Computed values

hybrid DFT (HSE06) gives Hf_Zn-H complex near the a-Al2O3/a-InGaZn4O7 interface (2.3 Å from interface 1 on the amorphous InGaZn4O7 side) (remark: one site in one model; this method missed its lab check) an isotropic In-115 hyperfine coupling constant of the atom with the largest spin density, charge state +2 of 4495.4 MHz.

hybrid DFT (HSE06) predicts that V_O defect in the interface region of a-Al2O3 on a-In3GaZn2O8 (1.1 Å from interface 1 in a-In3GaZn2O8, coordinated by 1 Ga, 1 In and 1 Zn) (remark: one site in one model; this method missed its lab check) has an isotropic In-115 hyperfine coupling constant of the atom with the largest spin density, charge state +1 of 8343.1 MHz.